| compound | functional | remark | result |
|---|---|---|---|
| gas-phase ligand exchange Hf(N(CH3)2)3Cp + Al(CH3)3 → Hf(N(CH3)2)2(CH3)Cp + Al(N(CH3)2)(CH3)2 | PW6B95-D3(BJ)//ωB97X-D3(BJ) | not checked against measurements; the saddle lies below the separated products; part of the path wasn't followed, so the barrier may be higher | 298 K enthalpy of the transition structure on the singlet PES relative to infinitely separated reactants -28.2 kJ/mol |
| gas-phase ligand exchange Ni(EtCp)2 + Al(CH3)3 → Ni(EtCp)(CH3) + Al(EtCp)(CH3)2 | PW6B95-D3(BJ)//ωB97X-D3(BJ) | not checked against measurements | ΔH_TS (T = 298 K, triplet, step 1/2, rel. to separated reactants) 19.4 kJ/mol |
| gas-phase ligand exchange between HfI4 and TiCl4 to form HfClI3 and TiCl3I | ωB97M-V//ωB97X-D3(BJ) | not checked against measurements; a lower saddle may exist | enthalpy of the singlet transition state for step 2 of 2 relative to the separated reactants at 298 K -6.0 kJ/mol |
| gas-phase ligand exchange Ru(C2H5)Cp(CO)2 + SiH2I2 → RuCpI(CO)2 + SiH2ICH2CH3 | PBE0-D3(BJ)//ωB97X-D3(BJ) | not checked against measurements; DFT didn't confirm the whole path; part of the path wasn't followed, so the barrier may be higher | 298 K enthalpy of the transition structure on the singlet PES relative to infinitely separated reactants 137.6 kJ/mol |
| gas-phase ligand exchange between SnCl2 and BBr3 to form SnBrCl and BBr2Cl | ωB97M-V//ωB97X-D3(BJ) | not checked against measurements | enthalpy of the singlet transition state for step 1 of 2 relative to the separated reactants at 298 K -15.2 kJ/mol |
| gas-phase reaction of CpMo(CO)2(allyl) with GeH4 to give CpMo(CO)2H and GeH3CH2CHCH2 | ωB97M-V//ωB97X-D3(BJ) | not checked against measurements | enthalpy of the singlet transition state for step 1 of 2 relative to the separated reactants at 298 K 150.8 kJ/mol |
| protonolysis reaction MoO(NH2)2Cl2(g) + NH3(g) → MoO(NH2)3Cl(g) + HCl(g) | ωB97M-V//ωB97X-D3(BJ) | this method missed its lab check on activation energies; a lower saddle may exist | enthalpy of the singlet transition state for step 1 of 2 relative to the separated reactants at 298 K 40.5 kJ/mol |
| the gas-phase ligand exchange In(C2H5)2F + Zn(C2H5)2 → In(C2H5)3 + Zn(C2H5)F | PBE0-D3(BJ)//ωB97X-D3(BJ) | not checked against measurements; the saddle lies below the separated products; part of the path wasn't followed, so the barrier may be higher | 298 K enthalpy of the transition structure on the singlet PES relative to infinitely separated reactants -52.4 kJ/mol |
| silyl-transfer reaction W(CH3)6 + Si2H6 → W(SiH3)(CH3)5 + SiH3CH3 in the gas phase | PW6B95-D3(BJ)//ωB97X-D3(BJ) | not checked against measurements; part of the path wasn't followed, so the barrier may be higher | 298 K enthalpy of the transition structure on the singlet PES relative to infinitely separated reactants 102.9 kJ/mol |
| the gas-phase ligand exchange Si(CH3)3(N(CH3)2) + SiCl(CH3)3 → SiCl(CH3)2(N(CH3)2) + Si(CH3)4 | r²SCAN-D4//ωB97X-D3(BJ) | not checked against measurements | enthalpy of the singlet transition state for step 2 of 2 relative to the separated reactants at 298 K 197.3 kJ/mol |
| the gas-phase ligand exchange TaI5 + BCl3 → TaClI4 + BCl2I | PW6B95-D3(BJ)//ωB97X-D3(BJ) | not checked against measurements | enthalpy of the singlet transition state for step 1 of 2 relative to the separated reactants at 298 K -3.2 kJ/mol |
| protonolysis reaction RhF6(g) + HCOOH(g) → Rh(HCOO)F5(g) + HF(g) | PBE0-D3(BJ)//ωB97X-D3(BJ) | the same calculation in ωB97M-V missed its lab check on activation energies | relative enthalpy of the transition state at 298 K, quartet path, step 3/3, versus separated reactants 19.6 kJ/mol |